DFT results

Q: What does RPBE give for B diffusion along the Σ9 (221)[1-10] symmetric tilt grain boundary in fcc Rh (remark: the same calculation in r2SCAN missed its lab check)?
A: The energy of the segregated solute minus that at its most stable site in bulk Rh is -0.91 eV.